Simulation summary

HgZnPd10 in #12
functional: GAM
D(E) averaged from about 0.4 eV below to about 0.4 eV above EF: 1.355 states/eV per atom

NbRb2SeBr3Cl2 in #42
functional: r2SCAN
ΔHf: -1.66 eV/atom

AuCa2O2Br in #166, biaxially strained by -4.5% in the (0001) plane, cell otherwise fixed
functional: SevenNet-0 (machine-learned potential)
strain energy: 37.48 meV atom⁻¹
avg. in-plane stress (+ = tension): -7.152 GPa

NbWSSe3 in P3m1, +1.6% biaxial strain in the (0001) plane, other dimensions held
functional: HSE06+D3(BJ)
D(E) averaged from about 0.2 eV below to about 0.2 eV above EF: 0.391 states/eV per atom
strain energy: 7.263 meV atom⁻¹
avg. in-plane stress (+ = tension): 3.903 GPa

La3YNi4 in Cm
functional: HSEsol
D(E) averaged from about 0.4 eV below to about 0.4 eV above EF: 0.578 states/eV per atom
excess enthalpy over a mechanical mixture of Cmcm LaNi and Cmcm YNi: 3.748 meV atom⁻¹

MoCs2OF5 in #107
functional: WC
ΔHf: -2.68 eV/atom

D022 Al3Ta
functional: HISS
D(E) averaged from about 0.2 eV below to about 0.2 eV above EF: 0.096 states/eV per atom

BaSiCl4F2 in #139
functional: r2SCAN
remark: doubtful
electron effective mass m*: 0.62 m_e